crystal & functional & Rh–F bond distance in the adsorbate [Å] \\
\hline
Rh(CH3CH(CH2)CH3)F adsorbed on Al/Rh-terminated RhAl(110) & rev-vdW-DF2 & 2.17 \\